SnGeSe2 (Pmc21), 2D sheet, 2-layer stack
functional: HSE06@PBE
remark: doubtful
ionization energy: 4.41 eV